DFT results

gas-phase formation of TiBrF₃ and HF from TiF₄ and HBr by protonolysis / ωB97X-D3(BJ) / internuclear separation of the reacting Ti–F bond in the first reactant 1.74 Å / Mayer bond order (MBO) of the reactive Ti–F bond in the first reactant 0.98 / Ti Hirshfeld charge (first reactant) 0.84 e / length of the reacting H–Br bond in the second reactant 1.42 Å / MBO of the reacting H–Br bond in reactant 2 0.99